formula  case  theory  remark  result
bixbyite indium oxide  complex formed by indium-site zinc and indium-site germanium, defect charge 0, sites: In (6 × O at 2.18 Å) and In (6 × O at 2.13–2.23 Å)  r²SCAN  such values missed their lab check, which had only other elements  initial-state In 3d core-level binding-energy shift relative to the perfect crystal, averaged over 2 atoms 2.8 Å from the defect center 0.01 eV; initial-state ΔBE(In 3d) vs. defect-free crystal (single atom at r = 3.9 Å from defect center) -0.06 eV; initial-state ΔBE(In 3d) vs. defect-free crystal (single atom at r = 4.5 Å from defect center) -0.12 eV
zinc blende indium phosphide  complex formed by a phosphorus vacancy and phosphorus-site carbon, net charge +2 e  r²SCAN  such values missed their lab check, which had only other elements; one k-point can split like atoms by about 0.3 eV  initial-state ΔBE(In 3d) vs. defect-free crystal (single atom at r = 1.7 Å from defect center) 0.70 eV; initial-state In 3d core-level binding-energy shift relative to the perfect crystal, averaged over 2 atoms 3.1 Å from the defect center 0.21 eV; initial-state P 2p core-level binding-energy shift relative to the perfect crystal, averaged over 2 atoms 3.5 Å from the defect center 0.57 eV; initial-state In 3d core-level binding-energy shift relative to the perfect crystal, averaged over 2 atoms 3.8 Å from the defect center 1.08 eV; initial-state ΔBE(In 3d) vs. defect-free crystal (single atom at r = 4.2 Å from defect center) 0.14 eV; initial-state ΔBE(P 2p) vs. defect-free crystal (single atom at r = 4.6 Å from defect center) 0.28 eV
CuAu-I ordered In0.5Ga0.5As  gallium-site palladium, q = +1, mostly random alloy modeled by alternating In/Ga (001) layers  r²SCAN  such values missed their lab check, which had only other elements; one k-point can split like atoms by about 0.3 eV  initial-state In 3d core-level binding-energy shift relative to the perfect crystal, averaged over 4 atoms 4.0 Å from the defect center 0.21 eV; initial-state Ga 2p core-level binding-energy shift relative to the perfect crystal, averaged over 2 atoms 4.2 Å from the defect center 0.11 eV; initial-state In 3d core-level binding-energy shift relative to the perfect crystal, averaged over 4 atoms 4.2 Å from the defect center 0.16 eV; initial-state ΔBE(Ga 2p) vs. defect-free crystal (single atom at r = 4.3 Å from defect center) -0.09 eV